PBEsol predicts that Ga2Al2As3Sb (Cm) has a mean atomic volume of 24.4 Å³/atom.

LDA gives Na₂ReI₆ (P3̄1m) (remark: not the ground state; doubtful: it includes the strain energy of another functional's geometry) a ΔE_f of -0.80 eV per atom.

HSE06 gives In₅AlAsP₅ (R3) a theoretical energy band gap of 1.65 eV.

r2SCAN gives a neutral Bi-on-Hf antisite defect in HfTiBi (Pnma) (24-atom supercell) a N(E) within ~0.4 eV of E_F of 0.739 states/eV per atom.

r²SCAN+D3(BJ)-ATM gives a neutral vacancy on the Si sublattice (6-fold site) in MgScPt₄Si₂ (Amm2) (pure-element reservoirs, 24-atom supercell) a defect formation enthalpy ΔH_f of 2.43 eV.

HSE06 gives Co₃PtNi₂ (C2/m) a N(E) within ~0.2 eV of E_F of 0.297 states/eV per atom, a spin polarization P close to the Fermi level of -27.66 % and a largest local spin magnetic moment μ_spin of 2.200 μ_B.

r²SCAN+rVV10+SOC predicts that the (110) surface plane of CaLa₂Pd (Pnma) (9.0 Å thick film) has a vacuum work function of 2.78 eV.

PBEsol gives a neutral Ir-on-Mg antisite defect in Mg₂IrCu₃ (R3̄m) (24-atom supercell) a N(E) within ~0.4 eV of E_F of 0.492 states/eV per atom.

HLE17 gives CsRbTc₂F₁₂ (R3̄m) a theoretical energy band gap of 0.00 eV.

AM05 gives a substitutional Sb impurity at the Se site (14-fold site) in La₄N₂Se₃ (C2/c) (sublattice concentration 1/12) a total magnetization of the cell of 1 μ_B and a largest local spin magnetic moment μ_spin of 0.494 μ_B.

mBEEF predicts that a sheet of PbAt2 (P63mc) (1 layer) has an electron affinity of 3.90 eV.

OFR2 predicts that Sc₈Ni₆InSn (P2/m) (remark: doubtful: it includes the strain energy of another functional's geometry) has an excess enthalpy over a mechanical mixture of R3̄m Sc₄Ni₃In and R3̄m Sc₄Ni₃Sn of -0.935 meV per atom.

r2SCAN gives In₅GaP₆ (C2) a hole effective mass m_h* harmonically averaged over directions of 0.179 m₀.

HSE06 gives the (112̄0) surface plane of Nb₄AuSiC₂ (P6̄m2) (7.9 Å thick film) (remark: doubtful: it includes the strain energy of another functional's geometry) a surface energy σ of 2.51 J m⁻².

PBEsol predicts that TiTaMoAl (P4mm) has a ΔE_f of -0.28 eV per atom.

HSE06 predicts that a substitutional Sn impurity at the Si site in ilmenite-type ZnSiO₃ (R3̄) (25% Sn doping) has a theoretical widest DOS gap near the Fermi level E_F of 4.975 eV and a theoretical energy of the lowest unoccupied state relative to the highest occupied state of 4.975 eV.